AsS (space group Fm-3m) (pressurized to 4.5 GPa) was studied in r²SCAN (remark: doubtful: it includes the strain energy of another functional's geometry), where its enthalpy difference with respect to the C2/c structure equals 309.1 meV atom⁻¹.